1. rhombohedral cesium gold bromide Cs8AuBr3 (R-3m, rhombohedral): r2SCAN+rVV10 electric field gradient V_zz at Br 0.50 ×10²¹ V/m², EFG asymmetry parameter η at the Br site 0.79, absolute value of eQV_zz/h at the bromine nucleus 3.73 MHz, Br NQR frequency ν_NQR (highest line) 2.05 MHz
2. tetragonal intermetallic EuScIn6 (P4/mmm, tetragonal): r2SCAN electric field gradient V_zz at Eu 3.38 ×10²¹ V/m², EFG asymmetry parameter η at the Eu site 0.00, absolute value of eQV_zz/h at the europium nucleus 73.8 MHz, Eu NQR frequency ν_NQR (highest line) 22.1 MHz, electric field gradient V_zz at Sc -1.15 ×10²¹ V/m², EFG asymmetry parameter η at the Sc site 0.00
3. rhombohedral thallium calcium indium iodide Tl3CaIn3I8 (R-3m, rhombohedral): r2SCAN+rVV10 electric field gradient V_zz at In 1.31 ×10²¹ V/m², EFG asymmetry parameter η at the In site 0.45, absolute value of eQV_zz/h at the indium nucleus 24.5 MHz, In NQR frequency ν_NQR (highest line) 4.01 MHz
4. orthorhombic intermetallic Sr2Au3Sn5 (Ibam, orthorhombic): r2SCAN electric field gradient V_zz at Sr 2.06 ×10²¹ V/m², EFG asymmetry parameter η at the Sr site 0.41, absolute value of eQV_zz/h at the strontium nucleus 15.2 MHz, Sr NQR frequency ν_NQR (highest line) 2.49 MHz
5. cubic rubidium silver ytterbium chloride Rb2AgYbCl6 (Fm-3m, cubic): r2SCAN+rVV10 electric field gradient V_zz at Rb -0.069 ×10²¹ V/m², EFG asymmetry parameter η at the Rb site 0.00, absolute value of eQV_zz/h at the rubidium nucleus 0.224 MHz, Rb NQR frequency ν_NQR (highest line) 0.112 MHz, electric field gradient V_zz at Ag -0.41 ×10²¹ V/m², EFG asymmetry parameter η at the Ag site 0.00
6. SrCu3Hf4O12 (Im-3): r2SCAN+U electric field gradient V_zz at Sr 0.00 ×10²¹ V/m², electric field gradient V_zz at Cu -11.2 ×10²¹ V/m², EFG asymmetry parameter η at the Cu site 0.18, absolute value of eQV_zz/h at the copper nucleus 59.3 MHz, Cu NQR frequency ν_NQR (highest line) 29.8 MHz, electric field gradient V_zz at Hf -0.76 ×10²¹ V/m²
7. orthorhombic intermetallic Y2Co2Zn (Immm, orthorhombic): r2SCAN electric field gradient V_zz at Y 7.19 ×10²¹ V/m², EFG asymmetry parameter η at the Y site 0.71, electric field gradient V_zz at Co -3.43 ×10²¹ V/m², EFG asymmetry parameter η at the Co site 0.65, absolute value of eQV_zz/h at the cobalt nucleus 34.9 MHz, Co NQR frequency ν_NQR (highest line) 7.14 MHz
8. monoclinic ordered Rb1.5Na0.5CeTe3 (C2/m, monoclinic): r2SCAN+rVV10 electric field gradient V_zz at Na 0.188 ×10²¹ V/m², EFG asymmetry parameter η at the Na site 0.41, absolute value of eQV_zz/h at the sodium nucleus 0.472 MHz, Na NQR frequency ν_NQR (highest line) 0.242 MHz, electric field gradient V_zz at Ce 2.06 ×10²¹ V/m², EFG asymmetry parameter η at the Ce site 0.13
9. tetragonal intermetallic CrMn3 (P-4m2, tetragonal): r2SCAN electric field gradient V_zz at Cr 1.55 ×10²¹ V/m², EFG asymmetry parameter η at the Cr site 0.16, absolute value of eQV_zz/h at the chromium nucleus 5.61 MHz, Cr NQR frequency ν_NQR (highest line) 2.82 MHz
10. hexagonal scandium chromium antimonide Sc6CrSb2 (P-62m, hexagonal): r2SCAN electric field gradient V_zz at Cr 3.71 ×10²¹ V/m², EFG asymmetry parameter η at the Cr site 0.00, absolute value of eQV_zz/h at the chromium nucleus 13.4 MHz, Cr NQR frequency ν_NQR (highest line) 6.72 MHz, electric field gradient V_zz at Sb 1.55 ×10²¹ V/m², EFG asymmetry parameter η at the Sb site 0.00
11. tetragonal rubidium iron sulfide Rb4FeS4 (P42/nmc, tetragonal): r2SCAN+rVV10 electric field gradient V_zz at Rb 3.45 ×10²¹ V/m², EFG asymmetry parameter η at the Rb site 0.19, absolute value of eQV_zz/h at the rubidium nucleus 11.1 MHz, Rb NQR frequency ν_NQR (highest line) 5.61 MHz, electric field gradient V_zz at Fe 0.97 ×10²¹ V/m², EFG asymmetry parameter η at the Fe site 0.00
12. rhombohedral ordered BaTe0.5S0.5 (R3m, rhombohedral): r2SCAN+rVV10 electric field gradient V_zz at Te 3.69 ×10²¹ V/m², EFG asymmetry parameter η at the Te site 0.00, electric field gradient V_zz at S -1.03 ×10²¹ V/m², EFG asymmetry parameter η at the S site 0.00, absolute value of eQV_zz/h at the sulfur nucleus 1.73 MHz, S NQR frequency ν_NQR (highest line) 0.866 MHz
13. orthorhombic intermetallic NiCu (Pmmn, orthorhombic): r2SCAN electric field gradient V_zz at Ni -3.39 ×10²¹ V/m², EFG asymmetry parameter η at the Ni site 0.20, absolute value of eQV_zz/h at the nickel nucleus 13.3 MHz, Ni NQR frequency ν_NQR (highest line) 6.67 MHz, electric field gradient V_zz at Cu -0.51 ×10²¹ V/m², EFG asymmetry parameter η at the Cu site 0.64
14. monoclinic Tl6IBr5 (C2/m, monoclinic): r2SCAN+rVV10 electric field gradient V_zz at I -1.36 ×10²¹ V/m², EFG asymmetry parameter η at the I site 0.33, absolute value of eQV_zz/h at the iodine nucleus 22.7 MHz, I NQR frequency ν_NQR (highest line) 6.66 MHz
15. monoclinic yttrium indium chloride YIn4Cl7 (C2/m, monoclinic): r2SCAN+rVV10 electric field gradient V_zz at Y 5.06 ×10²¹ V/m², EFG asymmetry parameter η at the Y site 0.79
16. TlCaHgBr5 (C2/c): r2SCAN+rVV10 electric field gradient V_zz at Tl 13.1 ×10²¹ V/m², EFG asymmetry parameter η at the Tl site 0.05, electric field gradient V_zz at Ca -2.03 ×10²¹ V/m², EFG asymmetry parameter η at the Ca site 0.19, absolute value of eQV_zz/h at the calcium nucleus 2.00 MHz, Ca NQR frequency ν_NQR (highest line) 0.427 MHz